Calculations on intermetallic Hf2NbFe8Al in No. 160 with r2SCAN yield a computed band gap of 0.00 eV.

Calculations on the (111) surface of chalcopyrite CuGaS2 in I-42d with r2SCAN+rVV10 (remark: may be polar) yield a surface energy of 0.90 J/m².

With r2SCAN, we obtain for NbMn2B4 in Immm a shear modulus of 212 GPa and a Young's modulus of 497 GPa.

With r2SCAN, we obtain for the (100) surface of Sr2RuNbO6 in I4/m a surface energy of 1.39 J/m².

With HSE06, we obtain for the barium lanthanum selenide BaLa2Se4 in No. 122 a computed least direct gap of 2.61 eV, a density of 6.09 g/cm³ and an energy above competing phases of 12 meV/atom.

With the RPA on formation and cohesion (on r2SCAN's orbitals), we obtain for PdAu2 in P-3m1 a cohesive energy by the RPA of 3.42 eV per atom and a formation energy by the RPA of -0.041 eV per atom.

Calculations on intermetallic Zr6Pd7Al16 in No. 225 with r2SCAN yield a volume of 16.3 Å³ per atom.

Calculations on ZnSe2 in P-421m with r2SCAN yield a formation energy of -0.47 eV per atom.

Calculations on intermetallic MgCoZn in No. 91 with r2SCAN yield a bulk modulus of 95 GPa.

Calculations on the titanium vanadium carbide TiV5C6 in No. 12 with r2SCAN yield a net magnetic moment of 0.00 μB per atom.

Calculations on half-Heusler LiCdSb (110) with r2SCAN yield a surface energy of 0.43 J/m².

Calculations on the calcium vanadium oxide Ca2V3O8 in No. 12 with r2SCAN+U+rVV10 (remark: the magnetic order is undecided) yield a largest atomic moment of 0.81 μB, a magnetisation of 0.23 T and a lead of parallel spins over the best other order of 0.0 meV per magnetic atom.

With r2SCAN+rVV10, we obtain for Th3B2C3 in No. 10 a formation energy of -0.55 eV per atom.

Calculations on the iron beryllium boride FeBeB in No. 62 (transition: Néel) with r2SCAN disordered spins yield a mean-field Néel temperature from disordered spins of 429 K.

With r2SCAN+U, we obtain for the sodium nickel oxide Na4Ni5O10 in No. 2 (remark: the magnetic order is undecided) a largest atomic moment of 1.66 μB, a magnetisation of 0.00 T and a lead of parallel spins over the best other order of -4 meV per magnetic atom.

With r2SCAN, we obtain for intermetallic Mn6Fe7 (20-1) in No. 12 a work function of 4.05 eV.